crystal, symmetry, method, result
Hf3Ir3GaGe2, P-62m, r2SCAN meta-GGA, unscreened Drude plasma frequency ħω_p 3.45 eV; lowest bare plasma energy over all polarisations 2.09 eV; first (lowest) plasmon energy 21.43 eV; solar absorptivity of the opaque material 50 %; visible light transmission (VLT) through a 10 nm film 24 %; hyperbolic bandwidth 0.16 eV
C4H6Ag2F6O7S2, "P-1, no. 2", r²SCAN+rVV10, modulus of elasticity in shear 6.7 GPa; Young's modulus of elasticity 17.9 GPa; Poisson's ratio ν 0.34; mass density 3.10 g/cm3; bulk modulus 18.0 GPa; universal anisotropy factor A_U 1.8